Computed values

1. damiaoite (In2Pt): r²SCAN (remark: doubtful) density of states within about 0.4 eV of the Fermi energy 0.330 states/eV per atom
2. orthorhombic Cd3Pb2SSe4 (space group Imm2, no. 44): PBEsol (remark: without LO-TO splitting) highest phonon wavenumber at q = 0 (without LO–TO splitting) 267 1/cm
3. orthorhombic Ni5Ti (space group Cmmm, no. 65), -2% uniaxial strain along [001]: PBEsol V/N 10.9 A^3/atom
4. trigonal In2B2NSb3 (space group P3m1, no. 156): HSEsol calculated energy band gap 0.00 eV
5. tetragonal Pb2Si3C4Ge (space group I-4m2, no. 119), on the lattice of Sn2Si3C4Ge: r²SCAN lowest Γ-point phonon frequency excluding acoustic modes (imaginary reported as negative) 69.72 1/cm
6. tetragonal Ca2SrNP (space group P4/mmm, no. 123): HSE06 calculated min. direct gap 1.163 eV
7. Pt3Pd (space group I4/mmm), -1.5% biaxial strain in the (001) plane: PBEsol+DMFT max. long-lived d moment (PM state) 0.080 μ_B, largest instantaneous d-electron local moment 0.789 μ_B, quasiparticle mass enhancement 1/Z 1.029
8. tetragonal RhTa5 (space group P4/mmm, no. 123): r²SCAN electrical resistivity at 300 K 20.9 μΩ·cm
9. tetragonal Hf2SrPb2O7 (space group I4/mmm, no. 139): HSE06 V/N 14.8 A^3/atom
10. trigonal YCaNaF6 (space group P3, no. 143): r²SCAN static dielectric constant ε_0 8.3
11. orthorhombic K4CsClI4 (space group Immm, no. 71): HSE06 ρ 3.052 g cm⁻³, mean nearest-neighbor separation 3.504 Å, unit-cell parameter a 5.037 Å, b 7.096 Å, lattice constant c 25.34 Å, avg. distance from Cs to its 6 NNs 3.681 Å
12. hexagonal Pd5Co (space group P-62m, no. 189): HSE03 V/N 14.7 A^3/atom